DFT results

vacant O site near the boundary between non-crystalline HfO2 and non-crystalline SiO2 (model 2), 5.3 Å into the amorphous SiO2 from interface 1, total charge 0, reaction: Si-Si + H2O → Si-OH + H-Si / r2SCAN+rVV10 (remark: one path at one site in one model; not checked against measurements) / energy change from the isolated neutral site and gaseous H2O to the initial state -0.50 eV / energy at the top of the minimum-energy path relative to the unreacted neutral site and isolated H2O 0.48 eV / relative energy of the final state (zero: separated neutral site and H2O gas molecule) -2.31 eV